DFT results

At the PBEsol level, randomly distributed S_Al substitutional defects in ruthenium aluminide (RuAl) (Pm-3m, no. 221) (6% of Al sites, equivalent to 2.8 per 100 total lattice sites) shows a typical distance from S to the nearest S of 4.76 Å, a typical distance from S to the nearest Al of 2.98 Å, a typical distance from S to the nearest Ru of 2.37 Å, a typical distance from Al to the nearest Al of 2.89 Å, a typical distance from Al to the nearest Ru of 2.56 Å and a typical distance from Ru to the nearest Ru of 2.94 Å.